DFT-r2SCAN gives NiRh3 (space group #194) a transport spin polarisation Pt (negative for minority spin) of -8 %, a minimum directional plasma frequency of 5.39 eV, a highest Drude plasma frequency along any direction of 5.75 eV, a ρλ figure of merit of 7.0 10⁻¹⁶ Ω m², a ρ × λ (best axis) of 6.9 10⁻¹⁶ Ω m² and a ρλ figure of merit along the least favorable axis of 7.1 10⁻¹⁶ Ω m².
DFT-r2SCAN gives Ba2ZnS3 (space group #62) a formation enthalpy of -1.96 eV/atom.
DFT-r2SCAN gives orthoferrite TmFeO3 a modulus of rigidity (G) of 91 GPa and a Young's modulus (Y) of 236 GPa.
DFT-r2SCAN gives Sc3RhO (space group #63) an atomic volume of 16.1 Å³/atom.